## LaIrGe3 (space group I4mm), r2SCAN structure
r2SCAN + spin-orbit coupling + Boltzmann transport with a constant relaxation time results
remark: the same calculation in r2SCAN missed its lab check on Hall coefficients for a constant mean free path
ordinary RH at 295 K (H ∥ a, low-field limit, negative if electron-like): 1.73 ×10⁻¹⁰ m³/C
ordinary weak-field Hall coefficient at 295 K with the field along the c axis (negative for electron-like carriers): 3.44 ×10⁻¹⁰ m³/C
direction-averaged ordinary low-field Hall coefficient RH at 295 K (negative for electrons): 2.30 ×10⁻¹⁰ m³/C

## Y5Ge3 (space group P63/mcm), DFT-r2SCAN optimised crystal structure
PBEsol + Boltzmann transport with a constant relaxation time results
remark: the same calculation in r2SCAN missed its lab check on Hall coefficients for a constant mean free path
ordinary RH at 295 K (H ∥ a, low-field limit, negative if electron-like): -21.2 ×10⁻¹⁰ m³/C
ordinary weak-field Hall coefficient at 295 K with the field along the c axis (negative for electron-like carriers): -29.1 ×10⁻¹⁰ m³/C
direction-averaged ordinary low-field Hall coefficient RH at 295 K (negative for electrons): -23.8 ×10⁻¹⁰ m³/C

## Ir2CaGe2 (space group I4/mmm), DFT-r2SCAN optimised crystal structure
r2SCAN + spin-orbit coupling + Boltzmann transport with a constant mean free path results
remark: the same calculation in r2SCAN missed its lab check
ordinary RH at 295 K (H ∥ a, low-field limit, negative if electron-like): 2.63 ×10⁻¹⁰ m³/C
ordinary weak-field Hall coefficient at 295 K with the field along the c axis (negative for electron-like carriers): -3.51 ×10⁻¹⁰ m³/C
direction-averaged ordinary low-field Hall coefficient RH at 295 K (negative for electrons): 0.584 ×10⁻¹⁰ m³/C

## Ca3Pd (space group Pnma), r2SCAN structure, axes c < a < b
HSE06 + Boltzmann transport with a constant mean free path results
remark: the same calculation in r2SCAN missed its lab check; the mean Hall coefficient's sign depends on the scattering that is assumed
ordinary RH at 295 K (H ∥ a, low-field limit, negative if electron-like): -0.812 ×10⁻¹⁰ m³/C
295 K ordinary Hall coeff. (low field, B along b, − for electrons, + for holes): 1.61 ×10⁻¹⁰ m³/C
ordinary weak-field Hall coefficient at 295 K with the field along the c axis (negative for electron-like carriers): 3.69 ×10⁻¹⁰ m³/C
direction-averaged ordinary low-field Hall coefficient RH at 295 K (negative for electrons): 1.50 ×10⁻¹⁰ m³/C

## Ni4Y3B4C3 (space group I4/mmm), DFT-r2SCAN optimised crystal structure
PBEsol + Boltzmann transport with a constant mean free path results
remark: the same calculation in r2SCAN missed its lab check
ordinary RH at 295 K (H ∥ a, low-field limit, negative if electron-like): -4.96 ×10⁻¹⁰ m³/C
ordinary weak-field Hall coefficient at 295 K with the field along the c axis (negative for electron-like carriers): -6.73 ×10⁻¹⁰ m³/C
direction-averaged ordinary low-field Hall coefficient RH at 295 K (negative for electrons): -5.55 ×10⁻¹⁰ m³/C

## half-Heusler BiCuMg (space group F-43m)
r2SCAN + Boltzmann transport with electron-phonon scattering results
remark: this method missed its lab check on Hall coefficients for a constant mean free path
initial slope dρ_H/dB of the ordinary Hall resistivity at 295 K (negative if electron-like): 1.34 ×10⁻¹⁰ m³/C
295 K carrier Hall mobility (phonon scattering only): 7.7 cm²/Vs

## SnIrY (space group Pnma), structure optimized with r2SCAN, axes chosen so that c > a > b
r2SCAN + Boltzmann transport with a constant mean free path results
remark: this method missed its lab check; a component's sign depends on the scattering that is assumed; the bands' parts of the mean Hall coefficient nearly cancel, so unequal scattering could change even its sign; so anisotropic that a polycrystal's value can lie far from the mean
ordinary RH at 295 K (H ∥ a, low-field limit, negative if electron-like): 3.00 ×10⁻¹⁰ m³/C
295 K ordinary Hall coeff. (low field, B along b, − for electrons, + for holes): -0.883 ×10⁻¹⁰ m³/C
ordinary weak-field Hall coefficient at 295 K with the field along the c axis (negative for electron-like carriers): 0.410 ×10⁻¹⁰ m³/C
direction-averaged ordinary low-field Hall coefficient RH at 295 K (negative for electrons): 0.842 ×10⁻¹⁰ m³/C

## LaRe2Si2 (space group Imma), r2SCAN structure, axes a < b < c
r2SCAN + Boltzmann transport with a constant relaxation time results
remark: this method missed its lab check on Hall coefficients for a constant mean free path; a component's sign depends on the scattering that is assumed; so anisotropic that a polycrystal's value can lie far from the mean
ordinary RH at 295 K (H ∥ a, low-field limit, negative if electron-like): -3.35 ×10⁻¹⁰ m³/C
295 K ordinary Hall coeff. (low field, B along b, − for electrons, + for holes): -3.92 ×10⁻¹⁰ m³/C
ordinary weak-field Hall coefficient at 295 K with the field along the c axis (negative for electron-like carriers): 1.93 ×10⁻¹⁰ m³/C
direction-averaged ordinary low-field Hall coefficient RH at 295 K (negative for electrons): -1.78 ×10⁻¹⁰ m³/C

## PtTl2 (space group I4/mcm), r2SCAN structure
HSE06 + Boltzmann transport with a constant relaxation time results
remark: the same calculation in r2SCAN missed its lab check on Hall coefficients for a constant mean free path; a component's sign depends on the scattering that is assumed
ordinary RH at 295 K (H ∥ a, low-field limit, negative if electron-like): 1.45 ×10⁻¹⁰ m³/C
ordinary weak-field Hall coefficient at 295 K with the field along the c axis (negative for electron-like carriers): -1.74 ×10⁻¹⁰ m³/C
direction-averaged ordinary low-field Hall coefficient RH at 295 K (negative for electrons): 0.384 ×10⁻¹⁰ m³/C

## Cu4KSe3 (space group P4/mmm), DFT-r2SCAN optimised crystal structure
LAK + Boltzmann transport with a constant relaxation time results
remark: the same calculation in r2SCAN missed its lab check on Hall coefficients for a constant mean free path; so anisotropic that a polycrystal's value can lie far from the mean
ordinary RH at 295 K (H ∥ a, low-field limit, negative if electron-like): 10.9 ×10⁻¹⁰ m³/C
ordinary weak-field Hall coefficient at 295 K with the field along the c axis (negative for electron-like carriers): 3.01 ×10⁻¹⁰ m³/C
direction-averaged ordinary low-field Hall coefficient RH at 295 K (negative for electrons): 8.30 ×10⁻¹⁰ m³/C

## lanthanum diiodide (space group I4/mmm), DFT-r2SCAN optimised crystal structure
r2SCAN + spin-orbit coupling + Boltzmann transport with a constant mean free path results
remark: the same calculation in r2SCAN missed its lab check; without dispersion, so weakly bound layers or chains may lie too far apart; the mean Hall coefficient's sign depends on the scattering that is assumed; so anisotropic that a polycrystal's value can lie far from the mean; numerically unsure, as it hardly conducts in one direction
ordinary RH at 295 K (H ∥ a, low-field limit, negative if electron-like): 4.24 ×10⁻¹⁰ m³/C
ordinary weak-field Hall coefficient at 295 K with the field along the c axis (negative for electron-like carriers): 6.24 ×10⁻¹⁰ m³/C
direction-averaged ordinary low-field Hall coefficient RH at 295 K (negative for electrons): 4.91 ×10⁻¹⁰ m³/C

## Cu2YLiP2 (space group P-3m1), DFT-r2SCAN optimised crystal structure
r2SCAN + spin-orbit coupling + Boltzmann transport with a constant relaxation time results
remark: the same calculation in r2SCAN missed its lab check on Hall coefficients for a constant mean free path
ordinary RH at 295 K (H ∥ a, low-field limit, negative if electron-like): -35.0 ×10⁻¹⁰ m³/C
ordinary weak-field Hall coefficient at 295 K with the field along the c axis (negative for electron-like carriers): 23.9 ×10⁻¹⁰ m³/C
direction-averaged ordinary low-field Hall coefficient RH at 295 K (negative for electrons): -15.4 ×10⁻¹⁰ m³/C

## Rh5Sr2B4 (space group Fmmm), r²SCAN geometry, a < b < c setting
r2SCAN + spin-orbit coupling + Boltzmann transport with a constant relaxation time results
remark: the same calculation in r2SCAN missed its lab check on Hall coefficients for a constant mean free path
ordinary RH at 295 K (H ∥ a, low-field limit, negative if electron-like): 3.83 ×10⁻¹⁰ m³/C
295 K ordinary Hall coeff. (low field, B along b, − for electrons, + for holes): 7.56 ×10⁻¹⁰ m³/C
ordinary weak-field Hall coefficient at 295 K with the field along the c axis (negative for electron-like carriers): 6.97 ×10⁻¹⁰ m³/C
direction-averaged ordinary low-field Hall coefficient RH at 295 K (negative for electrons): 6.12 ×10⁻¹⁰ m³/C

## Rh3P2 (space group P-4m2), DFT-r2SCAN optimised crystal structure
PBEsol + Boltzmann transport with a constant mean free path results
remark: the same calculation in r2SCAN missed its lab check; the lattice has imaginary phonons at 295 K in one or more functionals
ordinary RH at 295 K (H ∥ a, low-field limit, negative if electron-like): 1.18 ×10⁻¹⁰ m³/C
ordinary weak-field Hall coefficient at 295 K with the field along the c axis (negative for electron-like carriers): 0.080 ×10⁻¹⁰ m³/C
direction-averaged ordinary low-field Hall coefficient RH at 295 K (negative for electrons): 0.812 ×10⁻¹⁰ m³/C

## hexagonal Mg2Ni (space group P6222), r2SCAN structure
PBEsol + Boltzmann transport with a constant mean free path results
remark: the same calculation in r2SCAN missed its lab check; the mean Hall coefficient's sign depends on the scattering that is assumed
ordinary RH at 295 K (H ∥ a, low-field limit, negative if electron-like): -1.04 ×10⁻¹⁰ m³/C
ordinary weak-field Hall coefficient at 295 K with the field along the c axis (negative for electron-like carriers): -2.53 ×10⁻¹⁰ m³/C
direction-averaged ordinary low-field Hall coefficient RH at 295 K (negative for electrons): -1.54 ×10⁻¹⁰ m³/C

## L12 AuCu3
PBEsol + Boltzmann transport with electron-phonon scattering results
remark: the same calculation in r2SCAN missed its lab check on Hall coefficients for a constant mean free path
initial slope dρ_H/dB of the ordinary Hall resistivity at 295 K (negative if electron-like): 0.612 ×10⁻¹⁰ m³/C
295 K carrier Hall mobility (phonon scattering only): 20 cm²/Vs

## hcp Hf (space group P63/mmc), r2SCAN structure
r2SCAN + spin-orbit coupling + Boltzmann transport with a constant relaxation time results
remark: the same calculation in r2SCAN missed its lab check on Hall coefficients for a constant mean free path
ordinary RH at 295 K (H ∥ a, low-field limit, negative if electron-like): -2.30 ×10⁻¹⁰ m³/C
ordinary weak-field Hall coefficient at 295 K with the field along the c axis (negative for electron-like carriers): 0.729 ×10⁻¹⁰ m³/C
direction-averaged ordinary low-field Hall coefficient RH at 295 K (negative for electrons): -1.29 ×10⁻¹⁰ m³/C

## epsilon-dititanium nitride (space group P42/mnm), DFT-r2SCAN optimised crystal structure
PBEsol + Boltzmann transport with a constant relaxation time results
remark: the same calculation in r2SCAN missed its lab check on Hall coefficients for a constant mean free path; so anisotropic that a polycrystal's value can lie far from the mean
ordinary RH at 295 K (H ∥ a, low-field limit, negative if electron-like): -3.06 ×10⁻¹⁰ m³/C
ordinary weak-field Hall coefficient at 295 K with the field along the c axis (negative for electron-like carriers): 11.7 ×10⁻¹⁰ m³/C
direction-averaged ordinary low-field Hall coefficient RH at 295 K (negative for electrons): 1.85 ×10⁻¹⁰ m³/C

## Sn3PdSr (space group I4mm), DFT-r2SCAN optimised crystal structure
r2SCAN + spin-orbit coupling + Boltzmann transport with a constant mean free path results
remark: the same calculation in r2SCAN missed its lab check; a component's sign depends on the scattering that is assumed
ordinary RH at 295 K (H ∥ a, low-field limit, negative if electron-like): -1.29 ×10⁻¹⁰ m³/C
ordinary weak-field Hall coefficient at 295 K with the field along the c axis (negative for electron-like carriers): 2.50 ×10⁻¹⁰ m³/C
direction-averaged ordinary low-field Hall coefficient RH at 295 K (negative for electrons): -0.027 ×10⁻¹⁰ m³/C

## InLa2Ge2 (space group P4/mbm), DFT-r2SCAN optimised crystal structure
r2SCAN + Boltzmann transport with a constant relaxation time results
remark: this method missed its lab check on Hall coefficients for a constant mean free path; the mean Hall coefficient's sign depends on the scattering that is assumed; so anisotropic that a polycrystal's value can lie far from the mean
ordinary RH at 295 K (H ∥ a, low-field limit, negative if electron-like): -2.90 ×10⁻¹⁰ m³/C
ordinary weak-field Hall coefficient at 295 K with the field along the c axis (negative for electron-like carriers): 5.12 ×10⁻¹⁰ m³/C
direction-averaged ordinary low-field Hall coefficient RH at 295 K (negative for electrons): -0.229 ×10⁻¹⁰ m³/C

## MoZrP (space group P-62m), DFT-r2SCAN optimised crystal structure
LAK + Boltzmann transport with a constant relaxation time results
remark: the same calculation in r2SCAN missed its lab check on Hall coefficients for a constant mean free path; the mean Hall coefficient's sign depends on the scattering that is assumed; so anisotropic that a polycrystal's value can lie far from the mean
ordinary RH at 295 K (H ∥ a, low-field limit, negative if electron-like): 0.583 ×10⁻¹⁰ m³/C
ordinary weak-field Hall coefficient at 295 K with the field along the c axis (negative for electron-like carriers): -8.47 ×10⁻¹⁰ m³/C
direction-averaged ordinary low-field Hall coefficient RH at 295 K (negative for electrons): -2.44 ×10⁻¹⁰ m³/C

## Rb4Au7Sn2 (space group R-3m), r2SCAN structure
r2SCAN + Boltzmann transport with a constant relaxation time results
remark: this method missed its lab check on Hall coefficients for a constant mean free path
ordinary RH at 295 K (H ∥ a, low-field limit, negative if electron-like): -3.81 ×10⁻¹⁰ m³/C
ordinary weak-field Hall coefficient at 295 K with the field along the c axis (negative for electron-like carriers): -27.0 ×10⁻¹⁰ m³/C
direction-averaged ordinary low-field Hall coefficient RH at 295 K (negative for electrons): -11.5 ×10⁻¹⁰ m³/C

## Pb3CdZr5 (space group P63/mcm), DFT-r2SCAN optimised crystal structure
HSE06 + Boltzmann transport with a constant mean free path results
remark: the same calculation in r2SCAN missed its lab check; so anisotropic that a polycrystal's value can lie far from the mean
ordinary RH at 295 K (H ∥ a, low-field limit, negative if electron-like): -5.41 ×10⁻¹⁰ m³/C
ordinary weak-field Hall coefficient at 295 K with the field along the c axis (negative for electron-like carriers): 14.2 ×10⁻¹⁰ m³/C
direction-averaged ordinary low-field Hall coefficient RH at 295 K (negative for electrons): 1.11 ×10⁻¹⁰ m³/C

## Lu3SnC (space group Pm-3m), r2SCAN structure
PBEsol + Boltzmann transport with a constant relaxation time results
remark: the same calculation in r2SCAN missed its lab check on Hall coefficients for a constant mean free path
initial slope dρ_H/dB of the ordinary Hall resistivity at 295 K (negative if electron-like): -7.26 ×10⁻¹⁰ m³/C